DD-RSH-CAM run on 2H-Se₂W, +1.12% shear strain between [1-100] and [11-20] finished: median optical transition energy = 4.819 eV
RPA@PBEsol run on Li3Ge (Fm-3m) (remark: doubtful: it includes the strain energy of another functional's geometry) finished: ΔHf = -0.33 eV per atom
r²SCAN run on CdF₆Hf (R3̄, rhombohedral) finished: atomic volume = 18.6 Å³ per atom
PBEsol run on ordered MnAl₁.₅Ga₁.₅ (C222, orthorhombic), -1.2% biaxial strain in the (001) plane finished: calculated Eg = 0.00 eV
MACE-MPA-0 (machine-learned potential) run on HfAuGeSi (P4/nmm) finished: ΔHf = -0.35 eV per atom
r²SCAN run on Ti3ZrO8 (P-42m) finished: calculated min. direct gap = 2.943 eV
PET-OMAD-S (machine-learned potential) run on AgCd₅ (P4/mmm, tetragonal) (remark: doubtful: the cell is unstable against strain in DFT) finished: elastic tensor component C11 = 81.39 GPa, elastic tensor component C12 = 73.26 GPa, elastic tensor component C13 = 54.43 GPa, elastic tensor component C33 = 86.39 GPa, elastic tensor component C44 = -2.46 GPa
PBEsol run on ordered MnSe₀.₅Te₀.₅ (Cm, monoclinic) finished: atomic volume = 25.5 Å³ per atom
r²SCAN run on CoCuFeNi (Pmm2, orthorhombic) finished: net magnetic moment μ = 1.32 Bohr magnetons per atom
r²SCAN run on GePrTi (P4/nmm, tetragonal) finished: largest single-site spin moment (m_max) = 2.147 μ_B
r²SCAN run on HfPtS₃Te (P3m1, trigonal) (remark: doubtful: it includes the strain energy of another functional's geometry) finished: ΔHf = -1.08 eV per atom
PBEsol run on F₆NaRb₂Zn (Fm3̄m, cubic) finished: crystallographic density Dx = 4.134 g/cm^3, ⟨dNN⟩ = 2.189 angstrom, lattice constant a = 8.433 angstrom, average Rb-site bond length (12 nearest neighbors) = 2.986 angstrom